Simulation summary

B3LYP-D4/C-PCM with 12 explicit outer waters run on monocation [La(C3H2O4)(H2O)8]⁺ in water solution, capped square antiprismatic, singlet, ligand bound by 1 carboxyl O; ligand, in any protonation state: malonate finished: average La–O bond distance for coordinated carboxy groups = 2.580 Å, mean La–O(H2O) bond length = 2.689 Å, hydrogen-bond number NHB (donor: solute, acceptor: outer waters) = 12, hydrogen-bond number NHB (donor: outer waters, acceptor: solute) = 9
B3LYP-D4/C-PCM with 12 explicit outer waters run on monocation [La(C2O4)(H2O)6]⁺ in water solution, dodecahedral, singlet, ligand bound by 2 carboxyl O; ligand, in any protonation state: oxalate finished: average La–O bond distance for coordinated carboxy groups = 2.563 Å, mean La–O(H2O) bond length = 2.641 Å, hydrogen-bond number NHB (donor: solute, acceptor: outer waters) = 12, hydrogen-bond number NHB (donor: outer waters, acceptor: solute) = 5